formula & space group & case & method & remark & ΔE_sub [eV] \\
\hline
W2Mo2S7Te & Pm & I substituting for Te, 1 in 4 & rev-vdW-DF2 & doubtful: it includes the strain energy of another functional's geometry & 0.82 \\
LiCaSb & Pnma, #62 & Cd substitutional on Li, substitution level 1/8 & HSE06 & doubtful: it includes the strain energy of another functional's geometry & 1.67 \\
K3Ni2F7 & I4/mmm, #139 & Cs substitutional on K (9-fold site), substitution level 1/6 & r²SCAN+rVV10 & not the ground state & 0.39 \\
ZrIBr2 & Cmcm, #63 & S substitutional on Br, substitution level 1/16 & HSE06+D3(BJ) & - & -0.12 \\
Ta3Al & Pm-3n, #223 & Zr substitutional on Ta, substitution level 1/24 & HSE06 & - & 0.21 \\
CaPdPtGe2 & Cmme & In substituting for Ge (5-fold site), 1 in 12 & r2SCAN & - & 0.28 \\
BaPd2Al3 & Cmcm, #63 & Au substitutional on Pd, substitution level 1/8 & optB88-vdW & doubtful: it includes the strain energy of another functional's geometry & 0.54 \\
Y2CdSe4 & I41/amd & Cl substituting for Se, 1 in 16 & PBEsol & - & -0.36 \\